Fe4 Mo1 Pt1 (F-43m), lead dopant on a molybdenum site, 1 out of 4 by BEEF-vdW (remark: doubtful) => mean density of states in a window of roughly ±0.4 eV centred on E<sub>F</sub> 0.892 states/eV per atom, spin polarization near the Fermi level -14.52 %, total magnetic moment per cell 31.71 μB, maximum spin magnetic moment on a single atom 2.171 μB
Ba2 Cl2 P1 Tl1 (P-6m2), (11-20) face, slab thickness = 8.9 Å by PBE0@PBE => calculated direct band gap 1.902 eV
orthorhombic BaTiO<sub>3</sub>, cadmium dopant on a titanium site, 1 out of 8 by HSE06 (remark: doubtful: the moment doesn't fit the electron count, so bands are partly filled on this k-mesh) => calculated largest E<sub>g</sub> near the Fermi energy 3.237 eV, calculated E<sub>gap</sub> (HOMO-LUMO) 0.000 eV, total magnetic moment per cell 1.5 μB, maximum spin magnetic moment on a single atom 0.116 μB; vs expt.: undoped BaTiO3 (tetragonal, P4mm): band gap 3.3 eV
Ir1 Mo3 Pt1 Ru1 (Amm2), neutral ruthenium-on-platinum antisite (site 1 of 2), 36-atom cell, chemical potentials of the pure elements by PBEsol => E<sub>f</sub> 0.4 eV
Fe1 Pd1 Pt4 (P4/mmm) by PET-OMat-S (machine-learned potential) => mean atomic volume 15 A^3/atom
Mn5Ge, (100) film, about 7 Å thick, with Fe for the outermost Mn by LDA (remark: doubtful) => magnetization M 1.1 μB/atom
La1 O1 Te1 (Cmce) by PBEsol => mean density of states in a window of roughly ±0.4 eV centred on E<sub>F</sub> 0.220 states/eV per atom
Al3 Au1 Sc2 (R-3m), neutral aluminum-on-scandium antisite, calculated in a cell of 24 atoms by r2SCAN+SOC => mean density of states in a window of roughly ±0.4 eV centred on E<sub>F</sub> 0.596 states/eV per atom
As2 Cs2 Ga2 O1 (C2/m), (110) face, slab thickness = 7.6 Å by r2SCAN+D4 => surface energy σ 0.4 J/m^2
Co4 Pd3 Pt1 (Cm) by PET-OMat-S (machine-learned potential) => Θ<sub>D</sub> (elastic) 328.4 K
Ir5 Ti1 (Cmmm), (010) face, slab thickness = 11.6 Å by PET-OMAD-S (machine-learned potential) => surface energy σ 2.7 J/m^2
Cu1 La1 Rh1 Y1 (F-43m), (110) face, slab thickness = 12.3 Å by OFR2 (remark: doubtful: it includes the strain energy of another functional's geometry) => surface energy σ 1.0 J/m^2
O9 Pb3 Sn1 Ti1 Zr1 (Cm) by AM05 (remark: doubtful) => electron effective mass 0.43 m_0
Ga1 Rh1 Zr1 (P-62m), (10-10) face, slab thickness = 6.2 Å by PET-OMat-S (machine-learned potential) => surface energy σ 1.7 J/m^2
Hf3 N4 Y1 (P6<sub>3</sub>/mmc), neutral hafnium vacancy defect (site 1 of 2), 48-atom cell, chemical potentials of the pure elements by MACE-MPA-0 (machine-learned potential) => E<sub>f</sub> 2.2 eV
Y5SnS4 (I4/m), Se substituting for S, 1 in 12 by r2SCAN => mean density of states in a window of roughly ±0.4 eV centred on E<sub>F</sub> 0.383 states/eV per atom
Hg5 Na1 S6 (P1), closely spaced impurity pair by HSE06 (remark: doubtful: it includes the strain energy of another functional's geometry) => energy of the pair relative to the two isolated defects -0.651 eV
Ag1 Cd2 S4 Tl1 (I-42m), tellurium dopant on a sulfur site, 1 out of 16 by DD-PBE0 => calculated E<sub>gap</sub> (HOMO-LUMO) 0.939 eV
Co1 Ga2 Ti1 (Cmcm), (001) face, slab thickness = 6.2 Å by TM => mean density of states in a window of roughly ±0.2 eV centred on E<sub>F</sub> 0.721 states/eV per atom
Ni6CuIn5 (P-6m2) by r2SCAN+rVV10 => mean density of states in a window of roughly ±0.4 eV centred on E<sub>F</sub> 0.527 states/eV per atom
c-Zr<sub>3</sub>N<sub>4</sub> (I-43d), cobalt dopant on a zirconium site, 1 out of 12 by r2SCAN (remark: doubtful) => total magnetic moment per cell 3 μB, maximum spin magnetic moment on a single atom 2.318 μB
Pb2SO4F2 (C2/c), (001) surface, 8.2 Å film by HSE06 => CBM depth below vacuum 1.6 eV
Cu2 Rh1 Zn5 (C2/m), neutral rhodium-on-zinc antisite (next to 4 Cu, 2 Rh and 6 Zn), calculated in a cell of 32 atoms by r2SCAN+D3(BJ)-ATM => mean density of states in a window of roughly ±0.4 eV centred on E<sub>F</sub> 0.294 states/eV per atom
Sb3 Sn1 (R-3m), lead dopant on an antimony site, 1 out of 24 by r2SCAN => ΔE<sub>sub</sub> 0.3 eV
Sc3InO (R-3m) by optPBE-vdW => mean density of states in a window of roughly ±0.4 eV centred on E<sub>F</sub> 0.727 states/eV per atom
Cr2Pd5Pt (I4/mmm) by r2SCAN-L (remark: not the ground state) => magnetization M 0.7 μB/atom
Ca3La5Se8 (R-3m), neutral La vacancy (site 3 of 3), 32-atom cell, from the pure elements by r2SCAN => E<sub>f</sub> 1.7 eV
Mn1 Pd5 S1 (P4/mmm), magnesium dopant on a manganese site, 1 out of 4 by r2SCAN => cell length a 3.937 Å, lattice constant c 6.862 Å, average of the 12 shortest interatomic distances from the doping site 2.794 Å, lattice volume change on a per-atom basis 0.096 %
Lu2 S2 Te1 (Immm), (010) face, slab thickness = 13.1 Å by SG4 => CBM depth below vacuum 3.5 eV
C16 Ge2 K6 N18 Pt3 (P1), well-separated dopants by N12 (remark: doubtful: it includes the strain energy of another functional's geometry) => energy of the pair relative to the two isolated defects -0.720 eV
La2Co2PbGe3Si2 (C2) by PBEsol => calculated bandgap 0.0 eV
F2 H1 Na1 (Pnnm), (001) face, slab thickness = 8.6 Å by LDA (remark: doubtful: it includes the strain energy of another functional's geometry) => surface energy σ 0.5 J/m^2